With harmonic transition-state theory on RPBE//rev-vdW-DF2, we obtain for the surface reaction CH3(ads) + O(ads) → CH2(ads) + OH(ads) on Ni(111) a lg(kf/s⁻¹) at 200 °C, site-normalised, unit coverages of 0.0, a lg(kf/s⁻¹) at 300 °C, site-normalised, unit coverages of 2.3, a lg(kf/s⁻¹) at 400 °C, site-normalised, unit coverages of 3.9 and a log10 of the reverse reaction rate per site in s⁻¹ at unit coverages and 300 °C of 4.5.
Calculations on atomic C adlayer on Ru(0001) (1.02 nm² cell) with r2SCAN+rVV10//rev-vdW-DF2 yield a mean energy of formation per adsorbate from CH4(g) and H2(g) at 1.0 per nm² of 1.13 eV, a mean energy of formation per adsorbate from CH4(g) and H2(g) at 3.9 per nm² of 1.30 eV, a mean energy of formation per adsorbate from CH4(g) and H2(g) at 5.9 per nm² of 1.54 eV, a mean energy of formation per adsorbate from CH4(g) and H2(g) at 7.9 per nm² of 1.77 eV, a mean energy of formation per adsorbate from CH4(g) and H2(g) at 9.8 per nm² of 2.02 eV and a mean energy of formation per adsorbate from CH4(g) and H2(g) at 11.8 per nm² of 2.28 eV.
Calculations on interstitial Ag in alpha-quartz SiO2 (space group P3221) (in its lowest form at each charge) with HSE06 hybrid DFT (remark: the supercell may bias an open shell's anisotropy; not checked against measurements) yield a min eig(Pij), elastic dipole tensor, q = +2, EF − E_VBM = 0 (positive for expansion) of -0.5 eV, an elastic dipole P_mid (intermediate eigenvalue, positive for outward expansion of the crystal), charge +2, EF = VBM of -0.4 eV and a largest principal value of the elastic dipole tensor in charge state +2 with the Fermi level at the VBM (positive for lattice expansion) of 5.2 eV.
Calculations on wurtzite AlN doped with 2.08% B on the cation sites (stress-free, one quasi-random Al47BN48 cell) with r2SCAN meta-GGA yield a longitudinal acoustic velocity along c (open circuit) of 11.22 km s⁻¹.